Computed values

compound & functional & ΔE vs. initial structure [eV] \\
\hline
Si: the Si(001) surface with 1 B and 3 Ge added, and 1 Si removed, structure 6c5312 & PBEsol & -0.24 \\